Computed values

Sb5GaP5As [Pmm2], on the lattice of In5GaP5As by LDA → density of states within about 0.4 eV of the Fermi energy 0.475 states/eV per atom
ordered Sn0.2Ge0.8Te [Cm], +1% uniaxial strain along [100] by LDA → calculated min. direct gap 0.387 eV
C6H4Te4 [P2_1/c] by M08-HX → calculated E_gap 3.45 eV
Mg3CdTi4N8 [P1] by DD-r2SCANH → calculated E_gap 3.47 eV